Within HSE, an O vacancy with added Cl near the interface of monoclinic HfO2(001) on amorphous SiO2 (0.2 Å into the monoclinic HfO2 from interface 1) (remark: one site in one model; the defect moves or rebonds away from this site; includes a wider rearrangement of the stack; its depth differs with its charge; not checked against measurements) is found to have a binding energy (positive if bound) relative to a free Cl atom (charge +1 before and after) of 4.75 eV, a binding energy (positive if bound) relative to a free Cl atom (charge 0 before and after) of 2.61 eV, a binding energy (positive if bound) relative to a free Cl atom (charge -1 before and after) of 3.97 eV, a binding energy (positive if bound) relative to a free Cl atom (Fermi level at the VBM of monoclinic HfO2) of -1.66 eV, a binding energy (positive if bound) relative to a free Cl atom (Fermi level at mid-gap of monoclinic HfO2) of 1.18 eV and a binding energy (positive if bound) relative to a free Cl atom (Fermi level at the CBM of monoclinic HfO2) of 3.86 eV.